Computed values

DFT-r2SCAN gives the (210) cubic CrN surface (top layer CrN, then CrN) a moment within spheres of topmost atoms (Cr) of 2.29 μB. DFT-r2SCAN gives the (010) surface of Ba2CuTeO6 in P-1 (ending in Ba over O) a moment within spheres of topmost atoms (Cu) of 0.63 μB. r2SCAN+U+rVV10 predicts that the (0001) surface plane of rhombohedral chromium bromide (CrBr$_{3}$) in R-3 (top layer 3 Br, then 2 Cr) has a moment within spheres of topmost atoms (Cr) of 2.91 μB. DFT-r2SCAN gives the (110) tetragonal Rh-Pt compound RhPt$_{4}$ surface in I4/m (top layer a half-occupied layer of Rh, then Pt) a moment within spheres of topmost atoms (Rh) of 0.91 μB and a moment within spheres of topmost atoms (Pt) of 0.22 μB.